{"compound": "tetragonal NaLaPb2O6", "space_group": "No. 123", "method": "DFT (PBEsol)", "volume [Å3/atom]": 14.9}
{"compound": "SnPbSi4CGe5", "space_group": "R3", "method": "HSE06 hybrid DFT", "mean density of states in a window of roughly ±0.4 eV centred on E_F [states/eV per atom]": 0.076}